DFT results

Within DFT-r2SCAN, Li2MnSiS4 (I-4, #82) is found to have a volume of 20.0 Å³ per atom.

SnNS (P21/c, #14) was studied in r²SCAN+rVV10 shifted to the HSE06 gap, where its calculated onset above band gap equals 0.05 eV, its onset of direct absorption at 10 per μm equals 2.42 eV and its efficiency of an ideal solar cell 0.5 μm thick by direct absorption equals 22.2 %.